According to PBEsol ΔSCF on r²SCAN+rVV10 geometries, a Cl atom (bonded to Si of the surface) of reacted SiHCl3 (split into Cl2H2OSi (with OH from the slab, with no bond to the surface) and Cl (on Si)) on Si(100)-(2×1) with every dimer capped by one OH and one H, the OH groups aligned on one side of the row (coverage = 0.85/nm2) (remark: its lab check passed, but had no case like this; other products may be lower) has a Cl 2p3/2 BE (vs. E_vac of the adsorbate-free surface, one-point calibration to experiment) of 203.53 eV. At the HSE06 ΔSCF on r²SCAN+rVV10 geometries level, a Cl atom (in Cl3Sn; bonded to Sn, and to Al of the surface; one of 3 alike) of reacted SnCl4 (split into Cl3Sn (on Al and O) and Cl (on Al)) on bare α-Al2O3(0001) (coverage 0.73 per nm²) (remark: its lab check passed, but had no case like this; other products may be lower; less sure, as electrons probably drifted into a level that the hole pulls down) shows a Cl 2p3/2 BE (vs. E_vac of the adsorbate-free surface, one-point calibration to experiment) of 205.80 eV.